Calculated properties

| formula | space group | system | lab value | functional | remark | result |
|---|---|---|---|---|---|---|
| CsCl-type LaHg | Pm-3m | Hf substituting for La, 1 in 16 | - | DFT-PBE | - | unit-cell parameter a 3.888 Å; average bond length at the dopant site (8 nearest neighbors) 3.126 Å; relative change in mean atomic volume -1.953 % |
| PbCdSeTe(112̄0) | R3m, no. 160 | 4.4 Å thick | - | DFT-PBE | - | calculated direct gap E_g,dir 2.183 eV |
| TaWS₂Se₂ | P6̄m2, no. 187 | substitutional N on the S site, sublattice concentration 1/8 | - | PBE+D3(BJ) | - | substitutional energy 2.0 eV |
| GaAl₂As₃(112̄0) | P3m1, no. 156 | 6.0 Å thick | - | PET-OMat-S (machine-learned potential) | - | surface energy 0.7 J m-2 |
| elemental silicon (Si) | - | neutral vacancy, 32 atoms per supercell, pure elements as reference | Si (Fd-3m): vacancy formation energy = 3.85 eV (neutral vacancy) | DFT-PBE | - | defect formation energy 3.7 eV |
| elemental tantalum (Ta) | - | slab model of the (111) surface, thickness t ≈ 10 Å | - | DFT-PBE | - | DOS within ~0.2 eV of E_F 1.159 states/eV per atom |
| K₂AuSb | Cmcm, no. 63 | - | - | PET-MAD-S 1.6 (machine-learned potential) | - | formation energy per atom -0.6 eV per atom |
| Ga₂AsSb(112̄0) | P3m1, no. 156 | 8.4 Å thick | - | vdW-DF2 | doubtful: it includes the strain energy of another functional's geometry | surface energy 0.3 J m-2 |
| Y₃In₃AlGaN₈ | Cm, no. 8 | - | - | SevenNet-0+D3(BJ) (machine-learned potential) | - | formation energy per atom -0.8 eV per atom |
| CdZn₂S₃ | I4̄m2, no. 119 | neutral interstitial O, 30 atoms per supercell, pure elements as reference | - | MACE-MPA-0 (machine-learned potential) | - | defect formation energy -0.3 eV |
| W₂Co₂CSe(100) | Pmn2₁, no. 31 | 3.8 Å thick | - | DFT-PBEsol | - | DOS within ~0.2 eV of E_F 0.901 states/eV per atom |
| Ge7C | P-3m1 | B substituting for C, 16.7% B | - | DFT-PBE | - | DOS within ~0.4 eV of E_F 0.106 states/eV per atom |
| cubic lithium iodide(110) | - | 8.5 Å thick | LiI (Fm-3m): electron affinity = 1.4 eV | DFT-PBE | - | electron affinity 2.2 eV |
| SrLaPd4As4 | C2/m | (010) surface, 6.5 Å film | - | DFT-PBEsol | - | surface energy 1.1 J m-2 |
| GaAlP₂(112̄0) | P3m1, no. 156 | 9.6 Å thick | - | DFT (LDA) | - | valence band maximum below the vacuum level 5.8 eV |
| HfNbO₄ | P4̄m2, no. 115 | substitutional Ta on the Hf site, sublattice concentration 1/4 | - | DFT-PBEsol | doubtful | DOS within ~0.4 eV of E_F 0.614 states/eV per atom |